monoclinic hafnium oxide, rhenium-for-hafnium substitution, charge +3; r²SCAN (remark: such values missed their lab check); initial-state ΔE_B(O 1s) w.r.t. perfect crystal (one atom at r = 2.2 Å from defect center, higher-valued of 2 site types at this r): 1.31 eV; O 1s binding energy shift relative to defect-free bulk in the initial-state approximation (single atom 3.6 Å from the defect centre): 0.54 eV; O 1s binding energy shift relative to defect-free bulk in the initial-state approximation (single atom 4.4 Å from the defect centre): 0.78 eV